Calculated properties

Formula; System; Theory; Remark; Result
bare non-crystalline InGaZnO4; "Al atom (in CH3Al; bonded to C, and to 2 O of the surface) of the adsorbed product of the step AlMe2* → AlMe* + Me* (earlier: AlMe3 monomer dissociates at its bond to Me), adsorption density 0.86 nm⁻²"; r²SCAN ΔSCF on r²SCAN+rVV10 geometries; "its lab check passed, but had no case like this; one small patch, and a learned potential made the glass; its calibration, in a metal, may not carry over; the product may have lower forms"; core-level Al 2p3/2 binding energy (from the vacuum level of the adsorbate-free surface, calibrated to one measured line) 79.54 eV
non-crystalline SiO2 with 4.1 surface OH per nm²; reaction O-H* + SiH2I2 → O-SiH2I* + HI (first ligand exchange), surface supercell of 1.45 nm²; transition-state theory on HSE06-D3(BJ)//r²SCAN+rVV10; "r2SCAN+rVV10 missed its lab check on barriers; one patch of a glass that a learned potential made"; log10 of the rate constant of crossing the barrier in s⁻¹ (from the adsorbed state, 400 °C) 3.9